First-principles data

crystal & space group & theory & remark & result \\
\hline
K2Ti(IO3)6 & R-3 & r2SCAN meta-GGA & - & bulk modulus 28 GPa \\
LaY2Ni & Pnma & r2SCAN meta-GGA & - & energy of formation -0.2 eV per atom \\
α-NaFeO2-type SrHfN2 & - & r2SCAN meta-GGA & - & shear modulus 123 GPa; Young's modulus 297 GPa; Poisson ratio 0.20; density 8.56 g/cm³; hydrostatic bulk modulus 168 GPa; universal anisotropy index 0.10 \\
FeCo3 & Immm & r2SCAN meta-GGA & - & colour CIELAB (L*) 76; colour CIELAB (a*) 0.00; colour CIELAB (b*) -2; colour CIELAB (C*) 2 \\
Ti3MnRh2Al3 & P-62m & r2SCAN meta-GGA & - & shear modulus 72.8 GPa; Young's modulus 191 GPa; Poisson ratio 0.31; density 6.15 g/cm³; hydrostatic bulk modulus 167 GPa; universal anisotropy index 0.18 \\
NaTiSe2 & R-3m & r2SCAN meta-GGA & - & width of hyperbolic range 0.44 eV; mean interband ε2 from 800 to 2500 nm 4.8 \\
Ca2AlTiSi2O9F & P-1 & r²SCAN + SOC & - & valence spin splitting 0.00 meV; valence spin splitting coefficient α 0.00 eV Å; conduction spin splitting 0.00 meV; conduction spin splitting coefficient α 0.00 eV Å \\
BaCa6O(AsO4)4 & R-3m & r2SCAN meta-GGA & - & mean Bader basin volume (Ba) 25.1 Å³; mean Bader basin volume (Ca) 11.9 Å³; mean Bader basin volume (As) 7.7 Å³; mean Bader basin volume (O) 15.7 Å³ \\
Li2CeAlH8 & P-1 & r²SCAN shifted to the HSE06 gap & - & calculated onset above band gap 0.32 eV; onset of direct absorption at 10 per μm 4.85 eV; direct absorption at 589 nm 0.00 per μm; efficiency of an ideal solar cell 0.5 μm thick by direct absorption 5.2 % \\
Nb4FeGe3 & I4/mcm & r2SCAN meta-GGA & metallic, and in good metals electrons carry most of the heat & bulk over shear modulus 1.94; longitudinal sound speed 6.03 km/s; transverse sound speed 3.33 km/s; mean sound speed 3.71 km/s; Debye temperature 440 K; minimum lattice thermal conductivity 1.1 W/(m K) \\
Sr3Mg2Zn & P4/mmm & r2SCAN meta-GGA & - & interband ε2 (0.5 eV) 66; interband ε2 (0.75 eV) 28; interband ε2 (1 eV) 12; interband ε2 (1.25 eV) 11; interband ε2 (1.5 eV) 10; interband ε2 (2 eV) 12 \\
MoNi6Zn & Pmm2 & r2SCAN meta-GGA & - & mean Bader charge (Mo) 0.75 e; mean Bader charge (Ni) -0.19 e; mean Bader charge (Zn) 0.36 e \\